First-principles data

Ge9Si2C5 [Pm] (at 12 GPa) was studied in DFT-r2SCAN, where its D(E) averaged from about 0.4 eV below to about 0.4 eV above EF equals 0.240 states/eV per atom.
CuPbH3 [Pm-3m] was studied in DFT-PBE, where its cell volume per atom equals 11 A^3/atom.
Within DFT-r2SCAN, MgZrBi₂ intermetallic [R-3m, No. 166] (remark: doubtful: it includes the strain energy of another functional's geometry) is found to have a formation energy of -0.2 eV atom⁻¹.
Within DFT-PBE, Ta₂NbCo₉ intermetallic [P4/mmm, No. 123] (+1.5% [110] uniaxial strain) is found to have a cell volume per atom of 12 A^3/atom.
TaRuRhCo intermetallic [Pmmm, No. 47] (7.5 GPa) was studied in r²SCAN+rVV10, where its cell volume per atom equals 13 A^3/atom.
W4SSe7 [P3m1] (+2% biaxial strain in the (0001) plane, other dimensions held) was studied in GFN1-xTB (tight binding), where its E_strain equals 9.474 meV/atom and its mean biaxial stress (tension positive) equals 3.908 GPa.
Within DFT-PBEsol, Ag₄In intermetallic [P-6m2, No. 187] ((0001) biaxial strain, ε = +1.2%) is found to have a cell volume per atom of 18 A^3/atom.
Li₄NbO₄ (lithium niobium oxide) [I4/m, No. 87] (ε_biax = +1.5% in the (001) plane, all other strains zero) was studied in PET-OMAD-S (machine-learned potential), where its E_strain equals 2.867 meV/atom and its mean biaxial stress (tension positive) equals 2.771 GPa.